{"formula": "(110)-oriented germanium in which every top surface atom carries one H atom", "case": "etch step (*Ge)(*GeH)2Ge(CH3) + HF(g) → (*Ge)(*GeH)GeF(CH3) + *GeH2 (HF breaking the Ge-Ge chain bond), simulation box with 1.36 nm² in-plane area", "xc": "HSE06-D3(BJ)//r2SCAN+rVV10", "remark": "not checked against measurements", "pre-reaction adsorption energy (negative = favorable) [eV]": -0.18, "reaction energy ΔEr (product relative to isolated reactants) [eV]": 0.93}
{"formula": "low-cristobalite SiO₂(101) with 4.9 NH₂ per square nanometre", "case": "etch step (*O)3Si(NH2) + HF(g) → (*O)3SiF + NH3(g) (HF replacing NH2), simulation box with 1.63 nm² in-plane area", "xc": "HSE06-D3(BJ)//r2SCAN+rVV10", "remark": "not checked against measurements; the surface is metastable, as it has a lower form", "pre-reaction adsorption energy (negative = favorable) [eV]": -0.66, "reaction energy from separated reactants to separated products [eV]": -0.62, "energy of the separated products relative to the separated reactants for the best site found [eV]": -0.76, "final-state energy relative to the separated reactants (products still adsorbed) [eV]": -0.99, "energy required to desorb the volatile reaction product [eV]": 0.37}
{"formula": "NH₂/NH-terminated β-Si₃N₄(0001) (6.0 and 6.0 nm⁻², respectively)", "case": "reaction N-H* + Ti(C5Me5)(OMe)3 → N-Ti(C5Me5)(OMe)2* + MeOH (first ligand exchange), simulation box cross-sectional area: 1.50 nm2", "xc": "RPBE//r2SCAN+rVV10", "remark": "not checked against measurements", "adsorption energy prior to reaction (negative values indicate binding) [eV]": 0.34, "reaction energy from separated reactants to separated products [eV]": 1.64, "energy change on going from infinitely separated reactants to surface-bound products, before any desorb [eV]": 1.68, "energy change on desorption of the product molecule (adsorbed → gas) [eV]": -0.04}
{"formula": "Si(100)-(2×1), with one F on each dimer atom", "case": "etch step (*Si)2(*SiF)SiF + HF(g) → (*Si)2SiF2 + *SiHF (HF breaking the Si-Si dimer bond), 1.18 nm² cell", "xc": "HSE06-D3(BJ)//r2SCAN+rVV10", "remark": "not checked against measurements", "pre-reaction adsorption energy, negative for a bound state [eV]": -0.32}